DFT results

Q: What does r²SCAN give for an O atom (bonded to 3 In and 1 Zn; 2.65 Å from the defect) at interstitial H (charge -1; as H on metal; nearest metals Zn at 1.7 Å, Zn at 1.8 Å, In at 3.1 Å, In at 3.4 Å and Zn at 3.7 Å) in a-InGaZnO₄ at a low density of 5.24 g/cm³ (remark: not checked against measurements; a learned potential made the glass; the structure isn't a minimum in HSE06; usually not the lowest form at this charge; includes a lasting rearrangement of the glass; without the cell's charged background, about 0.2 eV higher per unit of positive charge; with the core hole its sign may differ)?
A: The ΔEB(O 1s, initial state) with respect to the pristine-film O average is 0.28 eV and the O 1s binding energy shift without final-state effects, relative to the same atom in the absence of the defect is 0.05 eV.